Q: What does r²SCAN+rVV10 give for 2D α-In2Se3-like AlInSe2Te with the bottom-to-top atomic sequence Se-Al-Te-In-Se (fixed-lattice homogeneous reversal starting from fourfold metal below and sixfold above, s the path length over all atoms, polar form whose fourfold metal lies below) (remark: not checked against measurements)?
A: The height of the middle anion above the metals' mean at s = 2.68 Å is -0.13 Å, the height of the middle anion above the metals' mean at s = 3.1 Å is -0.23 Å, the height of the middle anion above the metals' mean at s = 3.51 Å is -0.32 Å, the height of the middle anion above the metals' mean at s = 3.89 Å is -0.40 Å, the height of the middle anion above the metals' mean at s = 4.28 Å is -0.46 Å and the height of the middle anion above the metals' mean at s = 4.66 Å is -0.50 Å.